{"formula": "bare RuAl(110)", "case": "surface Ru atom (bonded to 6 Al and 4 Ru, and to O of the adsorbate; 0.1 Å above the adsorbate-free surface's top heavy atom) beside intact adsorbed MeOH, coverage 1.00 per nm²", "xc": "r2SCAN ΔSCF on r2SCAN+rVV10 geometries", "remark": "its lab check passed, but had no case like this", "Ru 3d5/2 CLS relative to the substrate component [eV]": 0.15, "Ru 3d5/2 core-level shift excluding final-state screening, relative to the same line of the substrate [eV]": 0.30, "final-state (screening) contribution to the Ru 3d5/2 binding energy shift from the substrate line [eV]": -0.15}